crystal	space group	case	theory	result	observed
LiCoHfO₄	#74	-	PBE+U	largest spin moment on one atom 0.000 μB	-
SnSi5	P3m1	-	DFT-r2SCAN	lowest optical phonon at the zone centre (negative if imaginary) 73.99 cm⁻¹	-
Ti₇NiSi₈	#8	at 4 GPa	DFT-PBE	longest distance from Si to its first shell of neighbours 2.802 Å; change in volume -2.769 %	-
AgAlTe₂ (silver aluminum telluride)	#164	+1.5% biaxial strain in the (0001) plane	DFT-PBE	strain normal to the (0001) plane -1.463 %	-
GaAlSb₂	#6	-0.8% uniaxial strain along [010]	CHGNet 0.3.0 (machine-learned potential)	energy relative to the unstrained cell 0.110 meV/atom; uniaxial stress, positive in tension -0.156 GPa	-
cubic double perovskite strontium magnesium tungstate	-	+3.6% biaxial strain in the (001) plane	HSE06@PBE	theoretical band gap 4.47 eV	unstrained Sr2MgWO6 (phase not stated): optical gap = 3.6 eV (absorption onset, approximate)
GaAl₂AsSb₂	#44	-	MACE-MPA-0 (machine-learned potential)	volume 27.7 Å³ per atom	-
ScGaN₂	#166	-	DFT-PBE	elastic constant C13 89.95 GPa; elastic constant C33 404.4 GPa; elastic constant C44 73.90 GPa; Poisson's ratio (Hill average) 0.304; longitudinal speed of sound in a polycrystal 7.606 km/s; transverse speed of sound in a polycrystal 4.033 km/s	-